Compound	Symmetry	Method	Remark	net magnetic moment μ [Bohr magnetons per atom]
RuCo4Li4Si	P2/m	DFT (PBEsol)	-	0.48
TiSeF8	Pna2_1	r2SCAN+rVV10	-	0.00
Pt2RbS3	P-3m1	HSEsol	-	0.00
Th3P4-type Ti3N4	I-43d	DFT (r2SCAN)	-	0.00
Fe9C	P6_3mc	DFT (r2SCAN)	-	2.36
Ru3Si	I4/mmm	DFT (r2SCAN)	-	0.00
Au2CaSrAs2	P-6m2	r2SCAN+rVV10	-	0.00
VN2O7	C2/m	r2SCAN+U+rVV10	-	0.00
Zr2WSe7	P21/m	r2SCAN+rVV10	-	0.00
SnSiF	P2	r2SCAN+rVV10	-	0.00
Cr2SmSi2	I4/mmm	DFT (PBEsol)	4f moments left out	0.00
Ni4ScS2	P4_2/mnm	DFT (r2SCAN)	-	0.00